crystal, system, theory, remark, result
"Si₀.₅Ge₀.₅(001)-2×1 with Cl surface coverage, in-plane lattice constant fixed to that of Si (ε = −2.0%)", "reaction H2(g) + Cl* → H* + HCl(g) (exchange with a surface group; the two bonds swap partners) at a surface Si atom, A = 2.36 nm² per surface cell", transition-state theory on HSE06-D3(BJ)//r2SCAN+rVV10, not checked against measurements; one random arrangement of the alloy, log10 of the rate in s⁻¹ per unoccupied site for gas-phase reactant at 1 Torr crossing the barrier at 400 °C -10.3; log10 of the rate in s⁻¹ per unoccupied site for gas-phase reactant at 1 Torr crossing the barrier at 600 °C -6.9; log10 of the rate in s⁻¹ per unoccupied site for gas-phase reactant at 1 Torr crossing the barrier at 800 °C -4.8; log10 of the rate in s⁻¹ per unoccupied site for gas-phase reactant at 1 Torr crossing the barrier at 1000 °C -3.3
Si(001)-(2×1):H with rebonded SB steps, "reaction GeH2(g) + H* → GeH3* (insertion in a surface bond) at a surface Si atom that is rebonded to a step, A = 4.73 nm² per surface cell", transition-state theory on RPBE//r2SCAN+rVV10, not checked against measurements, "log10 of the rate in s⁻¹ per unoccupied site for gas-phase reactant at 1 Torr crossing the barrier at 600 °C 3.5; log10 of the rate in s⁻¹ per unoccupied site for gas-phase reactant at 1 Torr crossing the barrier at 800 °C 3.4; log10 of the rate in s⁻¹ per unoccupied site for gas-phase reactant at 1 Torr crossing the barrier at 1000 °C 3.3; log10[k(400 °C)/s⁻¹], starting from the adsorbed state 12.2; log10[k(600 °C)/s⁻¹], starting from the adsorbed state 12.3; log10[k(800 °C)/s⁻¹], starting from the adsorbed state 12.4"